1. MnO4Ru [I41md, tetragonal]: r²SCANh E_f -1.56 eV/atom
2. Ba2MgN3Sm [Pc, monoclinic]: DFT (r2SCAN) E_f -0.92 eV/atom
3. CoCu3Ni [R3m, rhombohedral]: DFT (r2SCAN) E_f 0.04 eV/atom
4. CuGaO5V [Pnma, orthorhombic]: r²SCANh E_f -1.95 eV/atom
5. GaHf3In2 [Pbcm, orthorhombic]: DFT (r2SCAN) E_f -0.30 eV/atom
6. Bi3Cr2 [Pm, monoclinic]: r²SCAN+rVV10 E_f 0.05 eV/atom
7. La2N3Sc [Cm, monoclinic]: DFT (r2SCAN) E_f -1.68 eV/atom
8. BIn9 [P-1, triclinic]: DFT (r2SCAN) E_f 0.04 eV/atom